Within PBEsol, LiSbSe2 [I41/amd] (-0.75% biaxial strain in the (100) plane) is found to have an energy relative to the unstrained cell of 1.053 meV/atom and a mean in-plane stress, positive in tension of -0.976 GPa. BiGe₂SbSe₅ [R3m] ((0001) biaxial strain, ε = +0.5%) was studied in rev-vdW-DF2, where its energy relative to the unstrained cell equals 0.203 meV/atom and its mean in-plane stress, positive in tension equals 0.432 GPa. V2CO [R-3m] (+1% biaxial strain in the (0001) plane) was studied in PBE (remark: doubtful: it includes the strain energy of another functional's geometry), where its energy relative to the unstrained cell equals -2.728 meV/atom. Within PBEsol, rock-salt PbSe [Fm-3m] (-1% biaxial strain in the (111) plane) is found to have an energy relative to the unstrained cell of 1.333 meV/atom and a mean in-plane stress, positive in tension of -0.675 GPa. Mg3ZnO4 [Pmmm] (-3% uniaxial strain along [100], other dimensions held) was studied in rigid-ion Morse (force field), where its energy relative to the unstrained cell equals 8.957 meV/atom and its uniaxial stress, positive in tension equals -10.55 GPa. CHf₄N₄Zr [R3m] (+2% biaxial strain in (0001), no Poisson relaxation) was studied in PBE (remark: doubtful), where its energy relative to the unstrained cell equals 17.01 meV/atom. Ba₂O₉SrTi₃ [Cm] (+2.25% biaxial strain in (001), no Poisson relaxation) was studied in rigid-ion Morse (force field) (remark: doubtful), where its energy relative to the unstrained cell equals 13.36 meV/atom and its mean in-plane stress, positive in tension equals 7.114 GPa. Within PBE, H₆MgTl₂Zn [Fm3̄m] ((110) biaxial strain, ε = +1.6%) is found to have an energy relative to the unstrained cell of 1.941 meV/atom and a mean in-plane stress, positive in tension of 1.462 GPa. Within MACE-MPA-0 (machine-learned potential), O₆Se₂Ti [P2₁/c] ((001) biaxial strain, ε = +1.6%) is found to have an energy relative to the unstrained cell of 1.591 meV/atom and a mean in-plane stress, positive in tension of 1.028 GPa. rock-salt HfN ((111) biaxial strain, ε = +3.6%) was studied in PBEsol (remark: doubtful), where its energy relative to the unstrained cell equals 39.55 meV/atom. Within rigid-ion Morse (force field), MgZnGe2O6 [R3] (+2% biaxial strain in the (0001) plane) is found to have an energy relative to the unstrained cell of 11.32 meV/atom and a mean in-plane stress, positive in tension of 8.989 GPa. Within SevenNet-l3i5 (machine-learned potential), O₉Pb₃Ti₂Zr [Pmm2] ((001) biaxial strain, ε = +1%) is found to have an energy relative to the unstrained cell of 0.779 meV/atom and a mean in-plane stress, positive in tension of 0.868 GPa. Ni2AsBr [P-4m2] (+1.2% uniaxial strain along [100]) was studied in WC, where its energy relative to the unstrained cell equals 0.478 meV/atom and its uniaxial stress, positive in tension equals 0.795 GPa. beta-MoGe2 [I4/mmm] (+0.5% biaxial strain in the (001) plane) was studied in CHGNet 0.3.0 (machine-learned potential), where its energy relative to the unstrained cell equals 0.370 meV/atom and its mean in-plane stress, positive in tension equals 0.841 GPa. LaP₅ [P2₁/m] (+1.5% biaxial strain in (001), no Poisson relaxation) was studied in MACE-MPA-0+D3(BJ) (machine-learned potential) (remark: doubtful: it relaxed to a cell whose proportions differ from the given one's by over 8%), where its energy relative to the unstrained cell equals 3.911 meV/atom and its mean in-plane stress, positive in tension equals 2.072 GPa. Within PBE, Ge₃N₈Si₃ [Pm] ((100) biaxial strain, ε = +3%) (remark: doubtful) is found to have an energy relative to the unstrained cell of 22.15 meV/atom. AuLi₂Mg₃ [P3̄m1] (+1.5% biaxial strain in (101̄0), no Poisson relaxation) was studied in PET-OMat-S (machine-learned potential), where its energy relative to the unstrained cell equals 2.562 meV/atom and its mean in-plane stress, positive in tension equals 1.456 GPa. BiMo₂O₆Tl [Pmm2] ((100) biaxial strain, ε = -1.5%) was studied in rev-vdW-DF2 (remark: doubtful), where its energy relative to the unstrained cell equals 6.626 meV/atom. Within PET-OMat-S+D3(BJ) (machine-learned potential), WMoSe4 [P-6m2] (+1% biaxial strain in the (0001) plane) is found to have an energy relative to the unstrained cell of 2.616 meV/atom and a mean in-plane stress, positive in tension of 2.097 GPa. S₅SeSn₆ [Amm2] ((001) biaxial strain, ε = -1%) was studied in rev-vdW-DF2, where its energy relative to the unstrained cell equals 2.049 meV/atom and its mean in-plane stress, positive in tension equals -1.201 GPa. luzonite-type As₄Ga₃In ((001) biaxial strain, ε = -1.2%) was studied in PBE+D3 (remark: doubtful: it includes the strain energy of another functional's geometry), where its energy relative to the unstrained cell equals 5.459 meV/atom. Mg₇PbSe₆Te₂ [Amm2] (under uniaxial strain of +2.4% in the [001] direction, other dimensions fixed) was studied in PET-MAD-S 1.6 (machine-learned potential), where its energy relative to the unstrained cell equals 2.928 meV/atom and its uniaxial stress, positive in tension equals 1.293 GPa. AlInN₈Y₆ [C2/m] ([100] axis strained uniaxially by +0.75%) was studied in PBEsol, where its energy relative to the unstrained cell equals 0.699 meV/atom and its uniaxial stress, positive in tension equals 2.245 GPa. Zn2SeS [P-4m2] (+2% biaxial strain in the (001) plane) was studied in Stillinger-Weber (force field), where its energy relative to the unstrained cell equals 5.297 meV/atom and its mean in-plane stress, positive in tension equals 1.962 GPa. In4Ga2PAs5 [C2] (-0.75% biaxial strain in the (001) plane) was studied in SevenNet-0 (machine-learned potential), where its energy relative to the unstrained cell equals 0.657 meV/atom and its mean in-plane stress, positive in tension equals -0.523 GPa. GaInSSe [P6̄m2] ((0001) biaxial strain, ε = -1.5%) was studied in r2SCAN+D4, where its energy relative to the unstrained cell equals 4.038 meV/atom and its mean in-plane stress, positive in tension equals -1.731 GPa. Within MACE-MPA-0 (machine-learned potential), zinc-blende BP [F4̄3m] ((110) biaxial strain, ε = +2.4%) is found to have an energy relative to the unstrained cell of 14.07 meV/atom and a mean in-plane stress, positive in tension of 7.822 GPa. AlInN₂ [P3m1] ((0001) biaxial strain, ε = +0.75%) was studied in SevenNet-0 (machine-learned potential), where its energy relative to the unstrained cell equals 1.507 meV/atom and its mean in-plane stress, positive in tension equals 2.387 GPa. paraelectric LiNbO₃ ((112̄0) biaxial strain, ε = -3%) was studied in PBE, where its energy relative to the unstrained cell equals 20.94 meV/atom and its mean in-plane stress, positive in tension equals -10.30 GPa. CGePbSn [P3m1] (+3% biaxial strain in (0001), no Poisson relaxation) was studied in RPBE, where its energy relative to the unstrained cell equals 15.93 meV/atom and its mean in-plane stress, positive in tension equals 3.003 GPa. Within SevenNet-l3i5 (machine-learned potential), B₂FeMo [Pmc2₁] ((100) biaxial strain, ε = +2%) is found to have an energy relative to the unstrained cell of 9.755 meV/atom and a mean in-plane stress, positive in tension of 8.224 GPa. Within PET-OMat-S (machine-learned potential), AlRu₂Ta [P4/mmm] (+3.6% shear, axes [100] and [001]) is found to have an energy relative to the unstrained cell of 6.268 meV/atom and a shear stress of 3.741 GPa.